Computed values

We ran r²SCAN on Nb2AlC MAX phase (P63/mmc) and found that its permittivity at 633 nm (ε1) is 3.6 and its permittivity at 633 nm (ε2) is 17.